B migration by the interstitial mechanism in TiSi2 (Cmcm) (on the way B takes a site of Si and pushes that atom out, at the highest saddle for diffusion in three dimensions, B next to 3 Si and 1 Ti, host Si displaced off the lattice sites) was studied in DFT-r2SCAN, where its minimum B-Si distance equals 1.84 Å, its minimum B-Ti distance equals 2.08 Å, its off-center displacement of B from the vacancy at the nearest ideal Si site equals 0.80 Å and its B hop length equals 3.29 Å.